Relaxed structures from a DFT study of a free-standing (110) film of 4 cation layers cut from α-PbO2-type (Pbcn) GeO2; indexed on a 4.3 × 5.3 × 4.8 Å cell, with 2 H2O taken up on each face per 33 Å² cell

They can include metastable forms, forms that only their symmetry keeps from distorting, and reference structures, such as a clean host or a free molecule. Many lattices were held, and may come from another functional. Learned potentials proposed many of the starting structures, and made any amorphous part.

A film (16 Ge, 8 H and 36 O atoms), relaxed in r2SCAN+rVV10:
60
Lattice="4.773 0 0 0 6.8467 0 0 0 28.7" pbc="T T F"
H 2.111 0.362 7.019
H 0.283 3.784 7.015
O 2.888 0.922 7.159
O 4.281 4.346 7.158
H 2.295 2.285 7.601
H 0.102 5.709 7.6
O 2.028 3.109 8.144
O 0.37 6.532 8.143
Ge 3.585 0.506 8.792
Ge 3.587 3.929 8.792
O 4.438 2.174 8.883
O 2.734 5.597 8.883
O 1.993 0.94 9.731
O 0.406 4.363 9.731
Ge 1.201 2.619 9.858
Ge 1.198 6.042 9.858
O 4.386 0.005 10.481
O 2.786 3.429 10.481
O 0.383 2.392 11.519
O 2.016 5.815 11.519
Ge 3.588 3.212 12.149
Ge 3.584 6.635 12.149
O 2.771 1.461 12.275
O 4.401 4.885 12.275
O 0.385 0.229 13.076
O 2.014 3.653 13.076
Ge 1.2 1.903 13.204
Ge 1.2 5.326 13.204
O 4.401 2.718 13.832
O 2.771 6.142 13.832
O 2.014 1.676 14.868
O 0.384 5.1 14.868
Ge 3.586 2.491 15.496
Ge 3.586 5.914 15.496
O 4.4 0.742 15.624
O 2.771 4.165 15.624
O 0.383 2.934 16.425
O 2.014 6.357 16.424
Ge 1.201 1.183 16.551
Ge 1.197 4.606 16.551
O 2.769 2.004 17.181
O 4.402 5.427 17.181
O 0.399 0.967 18.219
O 1.999 4.391 18.22
Ge 3.587 1.777 18.842
Ge 3.584 5.2 18.843
O 2.791 0.033 18.969
O 4.379 3.457 18.969
O 2.051 2.223 19.817
O 0.346 5.646 19.817
Ge 1.199 0.468 19.909
Ge 1.198 3.891 19.909
O 4.414 1.288 20.556
O 2.756 4.712 20.557
H 4.681 2.112 21.1
H 2.487 5.535 21.1
O 1.894 0.051 21.542
O 0.5 3.475 21.542
H 2.669 0.613 21.685
H 4.496 4.035 21.681

A film (16 Ge, 8 H and 36 O atoms), relaxed in r2SCAN+rVV10:
60
Lattice="4.773 0 0 0 6.8467 0 0 0 29.2" pbc="T T F"
H 3.533 4.458 7.025
H 2.005 0.382 7.599
O 2.84 0.873 7.649
O 4.262 4.331 7.643
H 2.26 2.287 8.088
H 0.091 5.703 8.089
O 2.02 3.1 8.643
O 0.351 6.526 8.629
Ge 3.559 0.495 9.284
Ge 3.572 3.907 9.286
O 4.416 2.159 9.378
O 2.709 5.588 9.395
O 1.97 0.932 10.225
O 0.382 4.355 10.191
Ge 1.18 2.611 10.34
Ge 1.177 6.035 10.354
O 2.762 3.421 10.976
O 4.366 6.842 10.972
O 0.363 2.389 12.007
O 1.991 5.805 12.014
Ge 3.565 3.202 12.64
Ge 3.562 6.625 12.641
O 2.749 1.451 12.767
O 4.381 4.876 12.762
O 0.363 0.222 13.567
O 1.992 3.644 13.57
Ge 1.177 1.895 13.693
Ge 1.177 5.317 13.697
O 4.379 2.711 14.323
O 2.75 6.132 14.324
O 1.992 1.668 15.358
O 0.362 5.092 15.359
Ge 3.564 2.484 15.987
Ge 3.564 5.907 15.988
O 4.378 0.734 16.115
O 2.75 4.158 16.116
O 0.362 2.926 16.915
O 1.993 6.349 16.916
Ge 1.179 1.176 17.041
Ge 1.176 4.599 17.043
O 2.748 1.996 17.671
O 4.381 5.419 17.672
O 0.379 0.959 18.71
O 1.978 4.382 18.71
Ge 3.566 1.768 19.333
Ge 3.564 5.191 19.334
O 2.772 0.025 19.459
O 4.359 3.448 19.46
O 2.031 2.214 20.307
O 0.326 5.638 20.308
Ge 1.179 0.46 20.399
Ge 1.178 3.883 20.399
O 4.395 1.279 21.047
O 2.737 4.702 21.047
H 4.663 2.103 21.59
H 2.469 5.527 21.59
O 1.877 0.043 22.031
O 0.483 3.466 22.033
H 2.654 0.603 22.171
H 4.481 4.027 22.175
